Computed values

crystal & system & functional & remark & thermodynamically stable charge state for all Fermi levels in the In$_{0.5}$Ga$_{0.5}$As gap [e] \\
\hline
near-interface interstitial H atom in the pseudomorphic In$_{0.5}$Ga$_{0.5}$As-on-InP(001) stack & in In$_{0.5}$Ga$_{0.5}$As, 8.9 Å from interface 1, +1 charge state attached to 1 As, -1 charge state attached to 1 Ga & hybrid DFT (HSE06) & one site in one model; shallow levels aren't counted & 1 \\
interstitial H near the interface of Al2O3 on cation-terminated In0.5Ga0.5As(001) & 4.3 Å into the In0.5Ga0.5As from interface 1, the upper cation-terminated (001) face of In0.5Ga0.5As against Al2O3, bonded to 1 As at charge +1, bonded to 1 Ga at charge -1 & hybrid DFT (HSE06) & one site in one model; shallow levels aren't counted; its depth differs with its charge & 1 \\